Calculated properties

r2SCAN with HSE06 band edges run on cubic SnTe3O8 in Ia-3, #206, Sb_{Te} center finished: unpaired-spin count for q = +1 = 0.00, unpaired-spin count for q = 0 = 1, unpaired-spin count for q = -1 = 0.00
HSE06 run on monoclinic CdSbP in C2, #5, Se_{P} center finished: (+1/0) donor level above the valence band = 0.71 eV, (+1/0) donor level below the conduction band = 0.00 eV
r2SCAN with HSE06 band edges run on MnP4 in Cc, P vacancy, site 4a at 0.29 0.06 0.52 (remark: further charges may be stable) finished: luminescence band width at 300 K for capture of a hole by the defect with charge -1 = 0.19 eV
r2SCAN with HSE06 band edges run on hexagonal barium aluminate in P6_3, #173, Ba_{i} center (remark: further charges may be stable) finished: (+2/+1) double donor level above the valence band = 5.12 eV, (+2/+1) double donor level below the conduction band = 0.68 eV
r2SCAN+rVV10 run on trigonal ZrTi2Te6 in P-31m, #162 finished: single-layer strain on separation from the parent crystal = -0.3 %, interlayer spacing in the crystal = 6.63 Å, shortest interatomic distance between layers = 3.81 Å
r2SCAN with HSE06 band edges run on Cu2In2TeS3 in C2, F on Te's site, in the growth that favours it most (remark: further charges may be stable) finished: defect formation energy at mid-gap = 0.80 eV
HSE06 run on monoclinic ordered Hf0.5Zr0.5O2 in Pc, #7, Ga_{Hf}–Sc_{Hf}, ordered mixed crystal finished: Eb (EF at midgap, positive = bound) = -0.12 eV
r2SCAN+rVV10 with HSE06 band edges run on triclinic ordered GeSe0.75S0.25 in P-1, #2, Se_{Ge} center, most favourable growth environment for this defect, position 2i, (x, y, z) = (0.24, 0.62, 0.62) (remark: further charges may be stable) finished: formation energy in the +2 charge state with the Fermi level at the valence band maximum = 2.12 eV, formation energy in the +1 charge state with the Fermi level at the valence band maximum = 2.22 eV, formation energy in the 0 charge state with the Fermi level at the valence band maximum = 2.10 eV, formation energy in the -1 charge state with the Fermi level at the valence band maximum = 2.79 eV, formation energy in the -2 charge state with the Fermi level at the valence band maximum = 3.36 eV
r2SCAN run on monoclinic Ca8Ga2Al (100) surface in C2/m, #12, a half-occupied layer of Ca termination above Ca and Al and, on the other side, a half-occupied layer of Ca termination above Ca and Ga finished: mean surface excess energy per unit area = 0.66 J/m², tensile surface stress averaged over both faces and all in-plane directions = 0.7 N/m
r2SCAN+rVV10 with HSE06 band edges run on orthorhombic ordered BaSe0.25S0.75 in Cmmm, #65, N_{Se} center, at the chemical potential limit most favorable to the defect finished: defect formation energy at mid-gap = 1.42 eV
r2SCAN run on orthorhombic cobalt dicyanamide (110) surface in Pnnm, #58, N termination above 2 C finished: Co magnetic moment (topmost sites, within atomic spheres) = 2.53 μ_B
r2SCAN+U run on orthorhombic Y3MoO7 (001) surface in C222_1, #20, Y2O3 termination above 2 O, from the bulk band edges finished: VBM depth below vacuum = 3.56 eV